TiSi$_4$C$_5$ (R3m)
functional: r2SCAN
volume per atom: 10.9 Å3/atom

TiAgCu$_4$ (F-43m), +3% [001]/[110] shear strain
functional: PET-OMat-S (machine-learned potential)
remark: without LO-TO splitting
highest-frequency Γ mode without LO–TO splitting: 352 cm-1

HgPbF6 (R-3)
functional: r2SCAN
formation energy per atom: -1.90 eV/atom

rock-salt InSe
functional: PBEsol+SOC
volume per atom: 24.5 Å3/atom

Ca$_3$SnSe$_4$ (Pm-3m)
functional: PET-OMAD-S (machine-learned potential)
formation energy per atom: -1.65 eV/atom

SrNiRuGe2 (F222)
functional: r2SCAN
volume per atom: 18.6 Å3/atom

MnFe$_2$ (Cmcm)
functional: r2SCAN
cell parameter a: 2.445 Å
b-axis length: 12.70 Å
unit cell dimension c: 3.870 Å
density ρ: 9.205 g/cm^3
average nearest-neighbor distance: 2.392 Å
shortest Mn–neighbor distance in the first coordination shell: 2.391 Å

4H-SnS$_2$ (P6$_3$mc)
functional: rVV10
lowest zone-center optical phonon frequency (negative if imaginary): 28.46 cm-1

Mg$_3$ZnGe$_4$O$_{12}$ (C2)
functional: rigid-ion Morse (force field)
G$_{VRH}$: 42.81 GPa
modulus of elasticity (Hill average): 104.3 GPa
highest zone-center phonon frequency of the computed cell: 919.1 cm-1
Voigt-Reuss-Hill Poisson ratio ν$_{VRH}$: 0.218
longitudinal sound velocity v$_l$ (polycrystalline): 5.131 km/s
polycrystalline transverse sound velocity: 3.083 km/s

Al5Sb3As2 (Cm), +0.75% biaxial strain in the (001) plane
functional: MS2
calculated E$_{gap}$: 1.40 eV

Be$_4$Zn$_4$S$_5$Se$_3$ (R3m)
functional: PBEsol
bulk modulus K: 80 GPa

Pt$_2$Pd$_2$Mg (Immm)
functional: r2SCAN+D3(BJ)
N(E) within ~0.2 eV of E$_F$: 0.874 states/eV per atom

In4Se3S (R3m), at 0.5 GPa
functional: PET-MAD-S 1.6+D3(BJ) (machine-learned potential)
remark: without LO-TO splitting
highest-frequency Γ mode without LO–TO splitting: 279 cm-1

ordered Cd$_{0.5}$Hg$_{0.5}$Te (P-4m2)
functional: Stillinger-Weber (force field)
volume per atom: 33.8 Å3/atom

CrB-type YSi (Cmcm), -1.6% uniaxial strain along [100]
functional: r2SCAN+D3(BJ)-ATM
N(E) within ~0.2 eV of E$_F$: 0.493 states/eV per atom
average band velocity magnitude at E$_F$: 4.647 10⁵ m/s
E$_{strained}$ − E$_{unstrained}$: 2.716 meV atom⁻¹
axial stress under uniaxial loading (tensile positive): -2.467 GPa

Sr$_3$Sc$_2$O$_7$ (I4/mmm)
functional: PBEsol
elastic stiffness constant C$_{33}$: 222.6 GPa
elastic stiffness constant C$_{44}$: 33.53 GPa
Voigt-Reuss-Hill Poisson ratio ν$_{VRH}$: 0.306
longitudinal sound velocity v$_l$ (polycrystalline): 6.359 km/s
polycrystalline transverse sound velocity: 3.362 km/s
θ$_D$ from the mean sound velocity: 462.0 K

Cd2HfO4 (C2/m), +2.25% biaxial strain in the (001) plane, other dimensions held
functional: MS-PBEl
calculated E$_{gap}$: 1.73 eV

InAl$_2$N$_3$ (P3m1), under 1.5 GPa pressure
functional: PET-OMAD-S (machine-learned potential)
volume per atom: 12.0 Å3/atom

HfZr$_2$PbO$_8$ (I-42m), under 7.5 GPa pressure
functional: r2SCANh
calculated E$_{gap}$: 3.52 eV

cyclohexasulfur (S), under 0.5 GPa pressure
functional: HSE06+BSE
binding energy of the lowest Q = 0 exciton: 0.821 eV

tetragonal AgGaS$_2$, uniaxial [110] strain of -1.2%
functional: HSE06
lowest zone-center optical phonon frequency (negative if imaginary): 39.80 cm-1

HfV$_2$S$_4$Se$_2$ (P-3m1)
functional: r2SCAN+D3(BJ)
formation energy per atom: -1.24 eV/atom

YPt (Pm-3m)
functional: HSE06
calculated E$_{gap}$: 0.00 eV

BaMg$_5$P$_4$ (P-3m1)
functional: r2SCAN+SOC
volume per atom: 22.2 Å3/atom